Task: estimate the r²SCAN+SOC result for Li7NbO6 in R3, no. 146.
Answer: volume per atom 9.1 A^3/atom

Task: estimate the PET-OMat-S (machine-learned potential) result for TlGaBi2 in P3m1 (remark: without LO-TO splitting).
Answer: highest Γ-point phonon frequency 153 cm^-1

Task: estimate the DFT (PBEsol) result for AlCZn in F-43m, no. 216 (remark: without LO-TO splitting).
Answer: highest Γ-point phonon frequency 270 cm^-1

Task: estimate the PBE+SOC result for HgSb3 in Pm-3m (remark: doubtful).
Answer: electronic DOS in a window of about ±0.2 eV centered on the Fermi energy 0.718 states/eV per atom and average electron speed at the Fermi level 5.190 10⁵ m/s